Within PBE, the (101) surface of Zr2Ni (I4/mcm) (10.0 Å film) is found to have a vacuum work function of 2.91 eV.